DFT results

formula	system	theory	shortest C–Ir interatomic distance [angstrom]	QTAIM (Bader) atomic charge of the C solute [e]	Voronoi cell volume of the C solute [Å³]
interstitial C at an asymmetric Σ75 (3 4̄ 0)/(2 1̄1 10) GB in fcc Ir, 52.2°	rank 19 among 160 sites, lowest MLIP energy first, solute density 0.9 nm⁻²	r²SCAN	1.93	-0.51	11.6